First-principles data

Formula  Symmetry  Theory  Remark  Energy of formation [eV/atom]
TiAl3Co4  #229  PET-OMat-S (machine-learned potential)  -  -0.58
AuAlTe2  R-3m  SCAN  doubtful: it includes the strain energy of another functional's geometry  -0.26
NaGaSnO4  #82  revTPSS  doubtful: it includes the strain energy of another functional's geometry  -1.63
NbIrSi  F-43m  HSE06  -  -0.93
Li2TiCl6  #148  rVV10  -  -1.90
LiSr2CuBi2  #187  HSE06  doubtful: it includes the strain energy of another functional's geometry  -0.82
LiTiNO  #59  HSE06  -  -2.18
ordered Hg0.2Zn0.8Te  #82  r2SCAN-L  doubtful: it includes the strain energy of another functional's geometry  -0.45
SrAl2Se4  #97  PBEsol  -  -1.23
TaWV4  #65  PET-OMat-S (machine-learned potential)  -  0.00
VCu3  #225  MACE-MPA-0 (machine-learned potential)  -  0.18
Ag3PS4  #215  LDA+SOC  doubtful: it includes the strain energy of another functional's geometry  -0.17